hybrid DFT (HSE06) run on TiNbO4(OH) (Pnma, orthorhombic) finished: calculated band gap = 4.6 eV
hybrid DFT (HSE06) run on Sr2AlSbO6 (P4/mmm, tetragonal) finished: calculated band gap = 2.8 eV